[optB86b-vdW on r²SCAN geometries] Ti₂N [P4₂/mnm], Cr impurity, Δμi ≤ 0 and vacancy E_f ≥ 0 as the only bounds on the rich limits, no limits from other compounds (remark: the same calculation in r2SCAN missed its lab check): activation energy for Ti-vacancy-mediated diffusion at equilibrium under Ti-rich conditions, referenced to the most stable site = 6.29 eV, activation energy for Ti-vacancy-mediated diffusion at equilibrium under N-rich conditions, referenced to the most stable site = 4.12 eV
[optB86b-vdW on r²SCAN geometries] RuTi [Pm3̄m], Ag impurity, Δμi ≤ 0 and vacancy E_f ≥ 0 as the only bounds on the rich limits, no limits from other compounds (remark: the same calculation in r2SCAN missed its lab check; may not be converged with the cell's size; this route is in doubt): activation energy for Ti-vacancy-mediated diffusion at equilibrium under Ru-rich conditions, referenced to the most stable site = 4.89 eV, activation energy for Ti-vacancy-mediated diffusion at equilibrium under Ti-rich conditions, referenced to the most stable site = 7.99 eV
[optB86b-vdW on r²SCAN geometries] Ti₅Si₃ [P6₃/mcm], Ca impurity, Δμi ≤ 0 and vacancy E_f ≥ 0 as the only bounds on the rich limits, no limits from other compounds (remark: the same calculation in r2SCAN missed its lab check; this route is in doubt): activation energy for Ti-vacancy-mediated diffusion at equilibrium under Ti-rich conditions, referenced to the most stable site = 5.46 eV, activation energy for Ti-vacancy-mediated diffusion at equilibrium under Si-rich conditions, referenced to the most stable site = 4.22 eV